| compound | space group | case | functional | remark | result | experimental value |
|---|---|---|---|---|---|---|
| tetragonal HfNi4P2 | P42/mnm, no. 136 | - | PBEsol | - | volume 11.8 Å³ per atom | - |
| rhombohedral IGZO (InGaZnO4) | R3m, no. 160 | Hg at the Ga position (HgGa), 1 in 4 | RPBE | doubtful: a missing or small moment may come from starting with too little spin, or none | net spin moment of the cell 0.000 μB; largest spin moment on one atom 0.000 μB | - |
| trigonal PdTeSe | P3m1, no. 156 | - | PBE | - | density of states within about 0.2 eV of the Fermi level 0.447 states/eV per atom; mean Fermi velocity 5.697 10⁵ m/s | - |
| Si4GeSn3 | Cm | As substituting for Ge, 1 in 4 | PBE | - | lattice constant a 8.398 Å; lattice constant b 8.452 Å; lattice constant c 5.944 Å; mean distance from the doped site to its 4 nearest neighbours 2.575 Å; change in volume per atom 0.402 % | - |
| tetragonal ordered BeSe0.5S0.5 | P-4m2, no. 115 | - | PBE | - | mean electronic relative permittivity 5.650; long-wavelength refractive index (mean over directions) 2.377; birefringence (extraordinary less ordinary index) 0.000 | - |
| CoFe | Cmmm | (010) surface, 6.1 Å film | EAM (force field) | - | surface energy 1.78 J/m² | - |
| SiGe | P-3m1 | Sb substituting for Si, 1 in 18 | PET-OMat-S (machine-learned potential) | - | substitution energy 0.63 eV | - |
| rhombohedral ordered HgS0.5Te0.5 | R3m, no. 160 | - | PBEsol | - | density of states within about 0.4 eV of the Fermi level 0.081 states/eV per atom | - |
| WMo3STe7 | Pm | As substituting for S, 1 in 4 | PBE+D3(BJ) | - | substitution energy 1.32 eV | - |
| (001) anatase-type zirconia surface | - | 13.3 Å film | PBEsol | - | electron affinity 2.86 eV | ZrO2 (phase not stated): electron affinity 2.4 eV |
| (010) orthorhombic NbWMo surface | Fmm2, no. 42 | 4.5 Å film | PBE | - | work function 4.66 eV | - |
| InGa2Al4PAs6 | Cm | - | r²SCAN | - | calculated band gap 1.43 eV | - |